SrAl2SnO6 in P4/mmm, tetragonal by PBEsol => calculated E_gap 0.0 eV
aluminium tantalate (AlTaO4) in I41md, tetragonal by PBEsol => ΔE_f -3.0 eV per atom